Simulation summary

Calculations on MgNbCoIr (F-43m) with r2SCAN yield a magnetic moment of 0.0 Bohr magnetons per atom. With r2SCAN, we obtain for ScMnAsO (P4/nmm) a magnetic moment of 0.0 Bohr magnetons per atom. Calculations on Ni3PoO6 (R3) with r2SCAN+U yield a magnetic moment of 0.2 Bohr magnetons per atom. With r2SCAN, we obtain for MnAm6Ge2S14 (P3) a magnetic moment of 1.8 Bohr magnetons per atom. Calculations on CuMg5Cl12 (C2/m) with r2SCAN+rVV10 yield a magnetic moment of 0.1 Bohr magnetons per atom. With r2SCAN, we obtain for Rb<sub>2</sub>Ni<sub>2</sub>NpS<sub>4</sub> (C2/m) a magnetic moment of 0.1 Bohr magnetons per atom. Calculations on K<sub>3</sub>PuV<sub>2</sub>O<sub>8</sub> (C2/m) with r2SCAN+U yield a magnetic moment of 0.4 Bohr magnetons per atom. With r2SCAN, we obtain for VMn<sub>2</sub>Ru (F-43m) a magnetic moment of 0.5 Bohr magnetons per atom. With r2SCAN, we obtain for Cr<sub>3</sub>CoB<sub>3</sub> (Cmcm) a magnetic moment of 0.0 Bohr magnetons per atom. With r2SCAN+U, we obtain for Cs<sub>4</sub>Cu<sub>3</sub>F<sub>10</sub> (C2/m) a magnetic moment of 0.0 Bohr magnetons per atom. Calculations on Co<sub>6</sub>NiRh (Amm2) with r2SCAN yield a magnetic moment of 1.7 Bohr magnetons per atom. With r2SCAN+U, we obtain for La<sub>2</sub>CuO<sub>4</sub> (Cmce) a magnetic moment of 0.0 Bohr magnetons per atom.